First-principles data

[LAK on r2SCAN geometries] low-density a-InGaZnO₄ model with ρ = 4.75 g·cm⁻³, metal with the most spin at an O vacancy (charge +1) (remark: not checked against measurements; a learned potential made the glass; the isotropic part lacks core polarization; such forms are almost never the stable ones): isotropic ⁶⁹Ga hyperfine coupling (mean over 11 sites where that is Ga) = 1531 MHz, isotropic ⁶⁹Ga hyperfine coupling (lowest of 11 sites where that is Ga) = 914 MHz, isotropic ⁶⁹Ga hyperfine coupling (highest of 11 sites where that is Ga) = 3031 MHz, scatter (1σ) of the isotropic ⁶⁹Ga hyperfine coupling (over 11 sites where that is Ga) = 704 MHz
[LAK on r2SCAN geometries] amorphous In-Ga oxide (In:Ga = 1:5), Ga atom (neighbours O at 1.87, 1.88, 1.95 and 1.97 Å; nearest metal Ga at 2.87 Å; 1.78 Å from the defect) at an O vacancy (charge +1; the missing O was bonded to 3 Ga; nearest metals Ga at 1.8 Å, Ga at 1.8 Å, Ga at 2.0 Å, Ga at 3.3 Å and Ga at 3.5 Å) (remark: not checked against measurements; a learned potential made the glass; the isotropic part lacks core polarization; this form is never the stable one in HSE06): isotropic hyperfine coupling a_iso of gallium-69 = 152 MHz, principal hyperfine parameter Aii(⁶⁹Ga), smallest by absolute value = 138 MHz, gallium-69 principal hyperfine parameter A of intermediate magnitude = 139 MHz, ⁶⁹Ga HFC tensor principal value of greatest magnitude = 179 MHz
[LAK on r2SCAN geometries] non-crystalline Ga₂O₃, Ga atom (neighbours O at 1.81, 1.86, 1.87 and 1.89 Å; nearest metal Ga at 2.93 Å; 4.45 Å from the defect) at an O vacancy (charge +1; the missing O was bonded to 3 Ga; nearest metals Ga at 1.7 Å, Ga at 1.7 Å, Ga at 2.5 Å, Ga at 3.1 Å and Ga at 3.1 Å) (remark: not checked against measurements; a learned potential made the glass; the isotropic part lacks core polarization; this form is never the stable one in HSE06): isotropic hyperfine coupling a_iso of gallium-69 = 46.9 MHz, principal hyperfine parameter Aii(⁶⁹Ga), smallest by absolute value = 45.5 MHz, gallium-69 principal hyperfine parameter A of intermediate magnitude = 45.6 MHz, ⁶⁹Ga HFC tensor principal value of greatest magnitude = 49.6 MHz
[HSE06 on r2SCAN geometries] amorphous In-Ga-Zn oxide (In:Ga:Zn = 1:4:1), Ga atom (neighbours O at 1.83, 1.84, 1.88 and 1.92 Å; nearest metal Ga at 3.10 Å; 4.45 Å from the defect) at an O vacancy holding one H (charge 0; as H on metal; the missing O was bonded to 2 Ga and 1 Zn; nearest metals Ga at 1.8 Å, Ga at 2.0 Å, Zn at 2.1 Å, Ga at 2.9 Å and Ga at 3.6 Å) (remark: not checked against measurements; a learned potential made the glass; it may ionize in a larger cell; this method's Ga and In couplings were 30 to 70% too small in two measured radicals; the isotropic part lacks core polarization; this form is never the stable one in HSE06): isotropic hyperfine coupling a_iso of gallium-69 = 169 MHz, principal hyperfine parameter Aii(⁶⁹Ga), smallest by absolute value = 164 MHz, gallium-69 principal hyperfine parameter A of intermediate magnitude = 165 MHz, ⁶⁹Ga HFC tensor principal value of greatest magnitude = 177 MHz
[LAK on r2SCAN geometries] amorphous Ga-Zn oxide (Ga:Zn = 5:1), Ga atom (neighbours O at 1.86, 1.87, 1.88 and 1.89 Å; nearest metal Ga at 3.00 Å; 2.06 Å from the defect) at an O vacancy (charge +1; the missing O was bonded to 3 Ga; nearest metals Ga at 1.7 Å, Ga at 1.9 Å, Ga at 2.1 Å, Ga at 2.8 Å and Zn at 3.1 Å) (remark: not checked against measurements; a learned potential made the glass; the isotropic part lacks core polarization; this form is never the stable one in HSE06): isotropic hyperfine coupling a_iso of gallium-69 = 36.4 MHz, principal hyperfine parameter Aii(⁶⁹Ga), smallest by absolute value = 32.3 MHz, gallium-69 principal hyperfine parameter A of intermediate magnitude = 32.8 MHz, ⁶⁹Ga HFC tensor principal value of greatest magnitude = 44.0 MHz